Computed values

Calculations on cubic ScCuAuAl (F-43m) with r2SCAN yield an electrons per atom (filled shells, Al 3p) of 2.8 and a band centre from the Fermi level (filled shells, Al 3p) of -3.27 eV.